Formula  Space group  Method  Heat of formation [eV per atom]
Mg6Zn2N  P4/mmm  SevenNet-0 (machine-learned potential)  -0.19
Ti2SnSe6  C2/m  rVV10  -0.78
BiInS3  Pnma  DFT-r2SCAN  -0.63
Sr6Te2S3Se  C2  DFT-r2SCAN  -2.28